NaS2 [P-3m1] | PET-OMAD-S (machine-learned potential) (remark: doubtful: it includes the strain energy of another functional's geometry) | relative energy vs. the I-42d polymorph: 771.5 meV/atom
zinc germanium diarsenide [P-4m2, No. 115] | PBE+D3(BJ) | relative energy vs. the I-42d polymorph: 27.85 meV/atom